DFT results

| Formula | Theory | Remark | Result |
|---|---|---|---|
| a-Ta2O5/Ge interface | r2SCAN with hybrid band edges | a learned potential made the glass; this method failed its lab check | electron barrier 1.592 eV; hole barrier 3.469 eV |
| a-Ga2Si2O7/GaN interface | r2SCAN with hybrid band edges | a learned potential made the glass; this method failed a lab check: barrier for electrons | electron barrier 2.22 eV |
| Ga2AsP(100) [zincblende (110)] grown on ScAl3N4(010) [wurtzite (11-20)] | r2SCAN+rVV10 with HSE06 band edges | - | valence offset (film less substrate) 1.97 eV; conduction offset (film less substrate) -1.31 eV |
| CuGaS2(110) grown on Lu2WO6(001) | r2SCAN+rVV10 with HSE06 band edges | - | valence offset (film less substrate) 2.71 eV; conduction offset (film less substrate) 0.15 eV |